First-principles data

With DFT-r2SCAN, we obtain for CoFeGe2 (space group P6/mmm, hexagonal) a magnetic moment of 0.49 μB per atom. With DFT-r2SCAN, we obtain for Ga2B3 (space group Cmmm, orthorhombic) a magnetic moment of 0.00 μB per atom. With DFT-r2SCAN, we obtain for Fe2Ta3Si (space group P-3m1, trigonal) a magnetic moment of 0.00 μB per atom. Calculations on CrNdAsO (space group P4/nmm, tetragonal) with DFT-r2SCAN (remark: 4f moments left out) yield a magnetic moment of 0.00 μB per atom. With DFT-r2SCAN, we obtain for CaAuSF (space group Cmme) a magnetic moment of 0.00 μB per atom. Calculations on NiCu2O3 (space group C2, monoclinic) with r²SCAN+U yield a magnetic moment of 0.00 μB per atom. With DFT-r2SCAN, we obtain for PdFe4Nb5 (space group C2/m, monoclinic) a magnetic moment of 0.00 μB per atom. With DFT-r2SCAN, we obtain for AlB (space group R-3m) a magnetic moment of 0.00 μB per atom. Calculations on Cu2Ni2Fe5O12 (space group C2/m) with DFT-r2SCAN yield a magnetic moment of 1.43 μB per atom. With r²SCAN+rVV10, we obtain for Ga2MoSe6 (space group P21/c) a magnetic moment of 0.00 μB per atom. With r²SCAN+rVV10, we obtain for La2Te3 (space group Pnma, orthorhombic) a magnetic moment of 0.00 μB per atom. With DFT-r2SCAN, we obtain for TiMg3O5 (space group C2, monoclinic) a magnetic moment of 0.00 μB per atom.